DFT results

[r2SCAN+U] Sr3Fe2O7 (I4/mmm): nearest neighbours (Fe–O) = 1.92 Å, nearest neighbours (Sr–O) = 2.50 Å
[DFT (r2SCAN)] Pb2MgTeO6 (Fm-3m): nearest neighbours (Te–O) = 1.92 Å, nearest neighbours (Mg–O) = 2.07 Å, nearest neighbours (Pb–O) = 2.82 Å
[r2SCAN+U] monoclinic LaO₈P₂V (C2): nearest neighbours (P–O) = 1.51 Å, nearest neighbours (V–O) = 1.92 Å, nearest neighbours (La–O) = 2.47 Å
[DFT (r2SCAN)] monoclinic gadolinium hafnate (C2/m): nearest neighbours (Hf–O) = 1.95 Å, nearest neighbours (Gd–O) = 2.23 Å
[r2SCAN+rVV10] hexagonal rubidium magnesium chloride (P6₃/mmc): nearest neighbours (Mg–Cl) = 2.46 Å, nearest neighbours (Rb–Cl) = 3.52 Å
[r2SCAN+rVV10] rhombohedral ferric hypophosphite (R-3): nearest neighbours (H–P) = 1.40 Å, nearest neighbours (P–O) = 1.52 Å, nearest neighbours (Fe–O) = 2.01 Å
[DFT (r2SCAN)] rhombohedral Ba₃O₉W₂ (R-3m): nearest neighbours (W–O) = 1.82 Å, nearest neighbours (Ba–O) = 2.79 Å
[DFT (r2SCAN)] trigonal neodymium dioxymonocyanamide (P-3m1): nearest neighbours (C–N) = 1.23 Å, nearest neighbours (Nd–O) = 2.34 Å